single tin adatom at a close-packed step of Ta(110) by r2SCAN+rVV10 (remark: this method missed its lab check on barriers; the slab's magnetism may be an artefact) => activation energy for adatom hopping along the foot of the step 0.406 eV